| crystal | case | method | remark | Hill bulk modulus [GPa] | Hill shear modulus [GPa] |
|---|---|---|---|---|---|
| Lu/Nb co-substituted Pca2₁ HfO$_{2}$ (Lu on 12.5% of cation sites, Nb on 12.5% of cation sites) | zero stress, one Hf$_{24}$Lu$_{4}$Nb$_{4}$O$_{64}$ special quasirandom structure (SQS) | GGA-PBEsol | not checked against measurements | 204 | 106 |
| polar Pca2₁ phase of HfO$_{2}$ with 12.5 cat.% Sn | zero stress, one Hf$_{28}$Sn$_{4}$O$_{64}$ special quasirandom structure (SQS) | r²SCAN | not checked against measurements | 170 | 107 |
| Lu/Nb co-substituted Pca2₁ HfO$_{2}$ (Lu on 3.12% of cation sites, Nb on 3.12% of cation sites) | zero stress, one Hf$_{30}$LuNbO$_{64}$ special quasirandom structure (SQS) | r²SCAN | not checked against measurements | 217 | 116 |
| P21/c Hf$_{0.5}$Zr$_{0.5}$O$_{2}$ with 37.5% of the cations replaced by Sn | zero stress, one Sn$_{12}$Hf$_{10}$Zr$_{10}$O$_{64}$ special quasirandom structure (SQS) | r²SCAN+rVV10 | not checked against measurements; the monoclinic phase is strongly distorted | 168 | 68 |
| Sc:Hf$_{0.5}$Zr$_{0.5}$O$_{2}$, tetragonal P42/nmc, 6.25% cation-site substitution with 1.56% compensating and 1.56% additional uncompensated O-site vacancies | zero stress, one Hf$_{15}$Zr$_{15}$Sc$_{2}$O$_{62}$ special quasirandom structure (SQS) | r²SCAN+rVV10 | not checked against measurements | 190 | 64 |
| polar Pca2₁ phase of Hf$_{0.5}$Zr$_{0.5}$O$_{2}$ with 3.12 cat.% Be and compensating vacancies on 1.56% of O sites | zero stress, one Zr$_{16}$Hf$_{15}$BeO$_{63}$ special quasirandom structure (SQS) | GGA-PBEsol | not checked against measurements | 201 | 99 |
| orthorhombic Pca2₁ HfO$_{2}$ with Zr on 25% of cation sites, the dopants ordered in consecutive neighbouring cation planes perpendicular to the polar phase's b axis | fully relaxed Hf$_{24}$Zr$_{8}$O$_{64}$ supercell | r²SCAN+rVV10 | not checked against measurements | 226 | 119 |
| polar Pca2₁ phase of Hf$_{0.25}$Zr$_{0.75}$O$_{2}$ with 3.12 cat.% Ca and compensating vacancies on 1.56% of O sites | zero stress, one Zr$_{24}$Hf$_{7}$CaO$_{63}$ special quasirandom structure (SQS) | LDA | not checked against measurements | 223 | 104 |
| polar orthorhombic (Pca21) HfO2 with C on 3.12% of the cation sites | stress-free, one quasi-random Hf31CO64 cell | LDA | not checked against measurements | 228 | 112 |
| polar Pca2₁ phase of ZrO$_{2}$ with 18.8 cat.% Er and compensating vacancies on 4.69% of O sites | zero stress, one Zr$_{26}$Er$_{6}$O$_{61}$ special quasirandom structure (SQS) | HSE | not checked against measurements; the polar phase is strongly distorted; a more distorted form of the stress-free polar phase is lower | 190 | 82 |
| Y/Ta co-doped tetragonal ZrO$_{2}$ (P42/nmc) with 6.25% Y and 6.25% Ta on the cation sites | zero stress, one Zr$_{28}$Y$_{2}$Ta$_{2}$O$_{64}$ special quasirandom structure (SQS) | r²SCAN+rVV10 | not checked against measurements | 185 | 67 |
| HfO$_{2}$:(Y,F) in the polar Pca2₁ phase, 12.5% cation-site Y and 6.25% anion-site F | zero stress, one Hf$_{28}$Y$_{4}$O$_{60}$F$_{4}$ special quasirandom structure (SQS) | r²SCAN | not checked against measurements | 214 | 107 |
| polar orthorhombic (Pca21) ZrO2 with Ce on 6.25% of the cation sites, with the dopants filling adjacent cation planes in turn, normal to the polar phase's b axis | stress-free, Zr30Ce2O64 cell | LDA | not checked against measurements | 221 | 105 |
| monoclinic (P21/c) Hf0.5Zr0.5O2 with Ga on 3.12% of the cation sites and Ta on 3.12% of the cation sites | stress-free, one quasi-random Hf15Zr15GaTaO64 cell | r²SCAN+rVV10 | not checked against measurements | 181 | 96 |
| Gd/Nb co-substituted Pca2₁ ZrO$_{2}$ (Gd on 6.25% of cation sites, Nb on 6.25% of cation sites) | zero stress, one Zr$_{28}$Gd$_{2}$Nb$_{2}$O$_{64}$ special quasirandom structure (SQS) | r²SCAN+rVV10 | not checked against measurements | 202 | 104 |
| polar orthorhombic (Pca21) ZrO2 with Si on 6.25% of the cation sites and Ce on 6.25% of the cation sites | stress-free, one quasi-random Zr28Si2Ce2O64 cell | GGA-PBEsol | not checked against measurements | 170 | 80 |
| polar Pca2₁ phase of Hf$_{0.5}$Zr$_{0.5}$O$_{2}$ with 18.8 cat.% In and compensating vacancies on 4.69% of O sites | zero stress, one Hf$_{13}$Zr$_{13}$In$_{6}$O$_{61}$ special quasirandom structure (SQS) | r²SCAN+rVV10 | not checked against measurements; the polar phase is strongly distorted; a more distorted form of the stress-free polar phase is lower | 207 | 87 |
| polar orthorhombic (Pca21) Hf$_{0.5}$Zr$_{0.5}$O$_{2}$ | zero stress, one Hf$_{16}$Zr$_{16}$O$_{64}$ special quasirandom structure (SQS) | r²SCAN+rVV10 | not checked against measurements | 221 | 116 |
| polar orthorhombic (Pca21) Hf0.5Zr0.5O2 with Cr on 12.5% of the cation sites and compensating vacancies on 3.12% of the O sites | stress-free, one quasi-random Hf14Zr14Cr4O62 cell | HSE | not checked against measurements | 169 | 90 |
| HfO$_{2}$:Y (12.5 cat%) in the monoclinic P21/c phase with compensating V_O on 3.12% of sites | zero stress, one Hf$_{28}$Y$_{4}$O$_{62}$ special quasirandom structure (SQS) | r²SCAN+rVV10 | not checked against measurements | 192 | 93 |
| HfO$_{2}$:Al (6.25 cat%) in the monoclinic P21/c phase with compensating V_O on 1.56% of sites | zero stress, one Hf$_{30}$Al$_{2}$O$_{63}$ special quasirandom structure (SQS) | r²SCAN+rVV10 | not checked against measurements | 198 | 96 |
| charge-compensated Y-doped tetragonal Hf$_{0.25}$Zr$_{0.75}$O$_{2}$ (P42/nmc) with Y on 12.5% of cation sites and vacancies on 3.12% of O sites | zero stress, one Zr$_{21}$Hf$_{7}$Y$_{4}$O$_{62}$ special quasirandom structure (SQS) | r²SCAN+rVV10 | not checked against measurements; the tetragonal cell is distorted, and is tetragonal only on average | 190 | 63 |
| charge-compensated Al/Sc co-doped polar orthorhombic ZrO$_{2}$ (Pca2_1) with Al on 6.25% and Sc on 6.25% of cation sites and vacancies on 3.12% of O sites | zero stress, one Zr$_{28}$Al$_{2}$Sc$_{2}$O$_{62}$ special quasirandom structure (SQS) | HSE | not checked against measurements; the polar phase is strongly distorted; a more distorted form of the stress-free polar phase is lower | 179 | 79 |
| polar orthorhombic (Pca21) ZrO2 with Y on 6.25% of the cation sites, Ti on 3.12% of the cation sites and compensating vacancies on 1.56% of the O sites | stress-free, one quasi-random Zr29Y2TiO63 cell | HSE | not checked against measurements; uncertain, as one strain is very soft | 81 | 57 |
| polar orthorhombic (Pca21) HfO2 with Nb on 6.25% of the cation sites and N on 3.12% of the anion sites | stress-free, one quasi-random Hf30Nb2O62N2 cell | LDA | not checked against measurements | 238 | 120 |
| charge-compensated Ca-doped tetragonal Hf$_{0.5}$Zr$_{0.5}$O$_{2}$ (P42/nmc) with Ca on 9.38% of cation sites and vacancies on 4.69% of O sites | zero stress, one Zr$_{15}$Hf$_{14}$Ca$_{3}$O$_{61}$ special quasirandom structure (SQS) | r²SCAN+rVV10 | not checked against measurements; the tetragonal cell is distorted, and is tetragonal only on average; nearer to cubic than to tetragonal | 204 | 76 |
| ferroelectric orthorhombic phase of ZrO$_{2}$ with 12.5% Si on cation sites, the dopants filling neighbouring cation layers perpendicular to [100] one after another | fully relaxed Zr$_{28}$Si$_{4}$O$_{64}$ supercell | HSE | not checked against measurements | 202 | 91 |
| HfO$_{2}$:In (18.8 cat%) in the monoclinic P21/c phase with compensating V_O on 4.69% of sites | zero stress, one Hf$_{26}$In$_{6}$O$_{61}$ special quasirandom structure (SQS) | r²SCAN+rVV10 | not checked against measurements | 195 | 89 |
| charge-compensated Al/Y co-doped polar orthorhombic HfO$_{2}$ (Pca2_1) with Al on 6.25% and Y on 6.25% of cation sites and vacancies on 3.12% of O sites | zero stress, one Hf$_{28}$Al$_{2}$Y$_{2}$O$_{62}$ special quasirandom structure (SQS) | r²SCAN+rVV10 | not checked against measurements; the polar phase is strongly distorted; uncertain, as one strain is very soft | 188 | 60 |
| ZrO$_{2}$:(La,H) in the polar Pca2₁ phase, 6.25% cation-site La and 3.12% anion-site H | zero stress, one Zr$_{30}$La$_{2}$O$_{62}$H$_{2}$ special quasirandom structure (SQS) | LDA | not checked against measurements | 211 | 101 |
| tetragonal (P42/nmc) Hf0.5Zr0.5O2 with Ti on 37.5% of the cation sites | stress-free, one quasi-random Ti12Hf10Zr10O64 cell | r²SCAN+rVV10 | not checked against measurements; the tetragonal cell is distorted, and is tetragonal only on average | 186 | 52 |
| polar Pca2₁ phase of Hf$_{0.5}$Zr$_{0.5}$O$_{2}$ with 12.5 cat.% Fe and compensating vacancies on 3.12% of O sites | zero stress, one Hf$_{14}$Zr$_{14}$Fe$_{4}$O$_{62}$ special quasirandom structure (SQS) | r²SCAN | not checked against measurements | 179 | 84 |